| Crystal | System | Method | Remark | log10 θ$_{mol}$,eq (fractional, non-reactive) at 250 °C |
|---|---|---|---|---|
| bare Ru(0001) | H2O adsorbed on a full inhibitor layer of pivalic acid (bound by tBuCOOH → C5H9O2* + ½ H2; 3.8 per nm²), 1.57 nm² cell, gas at 10 Pa | transition-state theory on rev-vdW-DF2//r2SCAN+rVV10 | r2SCAN+rVV10 missed its lab check on layers' densities and losses | -4.3 |
| OH-terminated amorphous HfO$_{2}$ (6.7 OH nm⁻²) | trichloro(cyclopentadienyl)hafnium adsorbed on a full inhibitor layer of butanethiol (bound by BuSH + OH* → C4H9S* + H2O; 3.3 per nm²), less one molecule per cell,, 1.19 nm² periodic slab, gas held at 10 Pa | transition-state theory on optB88-vdW//r2SCAN+rVV10 | not checked against measurements; one patch of a glass that a learned potential made; with estimated vibrations | -0.1 |
| β-Si3N4(0001) with 6.0 OH and 6.0 NH per nm², carrying the product of O-H* + Mo(MeCp)(CO)2(NO) → O-Mo(CO)2(NO)* + MeCpH | H2 adsorbed, 1.50 nm² periodic slab, gas held at 10 Pa | transition-state theory on optB88-vdW//r2SCAN+rVV10 | not checked against measurements; the precursor's own reaction is doubtful; the slab has a lower form | -9.2 |
| hydroxylated monoclinic ZrO2(-111), with 4.5 bridging OH per nm², carrying the product of Mo(PhEt)2 → Mo(PhEt)* + PhEt | H2 adsorbed, 1.33 nm² periodic slab, gas held at 10 Pa | transition-state theory on ωB97M-V//r2SCAN+rVV10 | not checked against measurements; the precursor's own reaction is doubtful | -7.7 |